DFT results

aluminum nitride (AlN), complex of a B-for-Al substitution and a native N interstitial, charge +2, Cs symmetry, local vibrational mode: the 3rd highest of 5 | r2SCAN meta-GGA | ¹¹B→¹⁰B isotope shift of the harmonic frequency for the defect's B atom 12.5 cm^-1 | isotopic shift in harmonic frequency on replacing the defect's ¹⁴N with ¹⁵N -4.7 cm^-1
ordered Hf₀.₅Zr₀.₅O₂ (Pc), complex of a Ti-for-Hf substitution and the H interstitial, polar orthorhombic phase, Hf and Zr in alternate (001) planes, charge -3, C1 symmetry, local vibrational mode: the highest of 3 | r2SCAN meta-GGA | Δω_harm (H→D at the defect) -441.5 cm^-1 | ν(H)/ν(D) (harmonic, H → D at the defect) 1.400
gallium nitride (GaN), O interstitial, charge -2, C3v symmetry, local vibrational mode: the highest of 3 found about its light atoms, degenerate | r2SCAN meta-GGA | isotopic shift in harmonic frequency when the defect's ¹⁶O is replaced by ¹⁸O -5.3 cm^-1 | harmonic wavenumber shift Δν for ¹⁵N-for-¹⁴N substitution at one nitrogen atom 2.36 Å from the defect's oxygen -22.8 cm^-1
indium phosphide (InP), complex of a C-for-P substitution and a P-on-In antisite, charge -1, C3v symmetry, local vibrational mode: the 3rd highest of 6, 2-fold degenerate, in a phonon gap | r2SCAN meta-GGA (remark: its lab check passed, but had no case like this) | harmonic vibrational frequency shift on substituting ¹³C for the defect's ¹²C -0.9 cm^-1